DFT results

Task: estimate the r²SCAN result for MnCe2RaS5 [I4/mcm, tetragonal].
Answer: number of 5d electrons per cerium atom in filled states 1.8, number of 4f electrons per cerium atom in filled states 1.2, VBM-referenced center of mass of the occupied Ce 4f partial DOS -0.33 eV, number of 3d electrons per manganese atom in filled states 5.3, VBM-referenced center of mass of the occupied Mn 3d partial DOS -3.40 eV and number of 3p electrons per sulfur atom in filled states 4.9

Q: What does r²SCAN+rVV10 give for C28H24CoN18 [P-1]?
A: The stiffness coefficient c44 is 8.5 GPa, the stiffness coefficient c55 is 6.2 GPa, the stiffness coefficient c66 is 9.8 GPa, the stiffness coefficient c14 is 1.8 GPa, the stiffness coefficient c15 is -1.8 GPa and the stiffness coefficient c16 is -2.2 GPa.

Task: estimate the HSE result for Rh2PdTe6 [C2/m, monoclinic].
Answer: calculated energy gap including spin-orbit interaction 0.00 eV

Task: estimate the r²SCAN result for Ga2InSr2 [C2/m, monoclinic].
Answer: stiffness coefficient c44 35.0 GPa, stiffness coefficient c55 27.7 GPa, stiffness coefficient c66 29.0 GPa, stiffness coefficient c15 -4.2 GPa, stiffness coefficient c25 5.2 GPa and stiffness coefficient c35 -0.7 GPa

Q: What does r²SCAN + spin-orbit coupling give for N2H8P2O6F2 [C2/c, monoclinic]?
A: The valence-band spin splitting is 0.00 meV, the valence-band spin-splitting coefficient α is 0.00 eV Å, the conduction-band spin splitting is 0.00 meV and the linear spin-splitting coefficient of the conduction band is 0.00 eV Å.

Task: estimate the r²SCAN result for SrNbIr2Al [I-4m2].
Answer: formation enthalpy -0.6 eV/atom

Task: estimate the r²SCAN result for recoil-free γ-ray resonance absorption by tin-119 in SnNi8Sc3 [R3m, rhombohedral].
Answer: Sn IS vs. CaSnO3 or SnO2 1.60 mm/s, quadrupolar splitting for Sn -0.12 mm/s, Sn-site Vzz 1.42 ×10²¹ V/m² and asymmetry parameter of the electric field gradient at Sn 0.00

Q: What does r²SCAN give for Eu2Pt3Sn5 [Cmc21]?
A: The total DOS at the Fermi energy calculated with SOC is 0.70 per eV per atom.

Q: What does r²SCAN+rVV10 give for CHCuN7 [P212121, orthorhombic]?
A: The stiffness coefficient c44 is 29.2 GPa, the stiffness coefficient c55 is 17.8 GPa and the stiffness coefficient c66 is 16.0 GPa.

Task: estimate the HSE result for Ac2O4 [C2/m, monoclinic].
Answer: calculated bandgap 5.0 eV

Task: estimate the r²SCAN result for PtCo2Zr [P4/mmm, tetragonal].
Answer: imaginary part of the dielectric constant due to interband transitions at 3 eV 25 and imaginary part of the dielectric constant due to interband transitions at 5 eV 9.0

Task: estimate the r²SCAN+rVV10 result for C15H12Cl2O2 [P-1, triclinic].
Answer: electron effective mass for density of states calculations 10 mₑ, 300 K effective density of conduction-band states NC 7.9e+20 per cm³, spacing of the two lowest CBs 0.04 eV, effective hole mass 2.6 mₑ, hole density-of-states effective mass 3.5 mₑ and effective density of states in the valence band at room temperature 1.7e+20 per cm³

Task: estimate the HSE result for MgLaTe2 [Amm2, orthorhombic].
Answer: maximum absolute site-projected moment within La spheres 0.10 μ_B

Q: What does r²SCAN give for Ca4Al6O12(SO4) (tetracalcium trialuminate sulfate) [I-4, tetragonal]?
A: The number of 3p electrons per aluminum atom in filled states is 0.7, the VBM-referenced center of mass of the occupied Al 3p partial DOS is -2.56 eV, the number of 3p electrons per sulfur atom in filled states is 1.2, the VBM-referenced center of mass of the occupied S 3p partial DOS is -5.88 eV, the number of 2p electrons per oxygen atom in filled states is 5.2 and the VBM-referenced center of mass of the occupied O 2p partial DOS is -1.77 eV.

Q: What does r²SCAN+U give for BiMnWO6 [Cc]?
A: The hole mass mh at 23 degrees from [10−1] is 3.2 mₑ, the hole mass mh at 13 degrees from [101] is 9.6 mₑ and the b-axis hole effective mass is 14 mₑ.

Task: estimate the r²SCAN+U result for PuNiLaO6 [P-31c, trigonal].
Answer: me* 39.00 mₑ

Task: estimate the r²SCAN result for AlCu2YGe [I4mm, tetragonal].
Answer: number of 4d electrons per yttrium atom in filled states 2.2, yttrium 4d band centre (filled states only, Fermi level at zero) -2.35 eV, number of 3d electrons per copper atom in filled states 9.7, copper 3d band centre (filled states only, Fermi level at zero) -3.49 eV, number of 3p electrons per aluminum atom in filled states 2.5 and aluminum 3p band centre (filled states only, Fermi level at zero) -2.96 eV

Task: estimate the r²SCAN result for Zn2Au3Ag2 [C2/m, monoclinic].
Answer: plasma frequency ωp 7.79 eV, Fermi velocity vF (rms) 12.7 ×10⁵ m/s, bulk resistivity × electron mean free path 10.5 ×10⁻¹⁶ Ω m², lowest Drude plasma frequency 7.15 eV, plasma frequency along the direction where it is highest 8.60 eV and resistivity–mean free path product along the best axis 8.71 ×10⁻¹⁶ Ω m²

Q: What does r²SCAN+U+rVV10 give for VSn2KBr8 [P-1, triclinic]?
A: The electron effective mass for density of states calculations is 16 mₑ, the 300 K effective density of conduction-band states NC is 1.6e+21 per cm³, the gap to the next-higher conduction band in the same spin channel is 1.01 eV, the effective hole mass is 5.8 mₑ, the hole density-of-states effective mass is 6.2 mₑ and the effective density of states in the valence band at room temperature is 3.9e+20 per cm³.

Task: estimate the r²SCAN+U result for MnSnRuO6 [P42nm].
Answer: fully spin-polarised energy range at the top of the valence band 0.53 eV and opposite-spin CBM relative to the overall CBM 1.13 eV

Q: What does r²SCAN give for LaZrPd4Al2 [P-6m2]?
A: The resistivity–mean free path product along the worst axis is 31.3 ×10⁻¹⁶ Ω m².

Task: estimate the r²SCAN+rVV10 result for Ba8Rh3Ag [R-3m].
Answer: G 6.1 GPa, elastic modulus 15.7 GPa, Poisson ratio 0.29, crystal density 4.91 g cm⁻³, bulk modulus under hydrostatic loading 10.6 GPa and AU 1.6

Task: estimate the r²SCAN result for AlNi6As [P4/mmm, tetragonal].
Answer: volume-normalised absorption cross-section of a small spherical particle in water over 400–700 nm 17 μm²/μm³ and volume-normalised absorption cross-section of a small spherical particle in water over 700–1350 nm 2.4 μm²/μm³

Q: What does r²SCAN+U give for alpha-iron(II) sulphate?
A: The nearest-neighbour bond length d(S–O) is 1.46 Å and the nearest-neighbour bond length d(Fe–O) is 2.05 Å.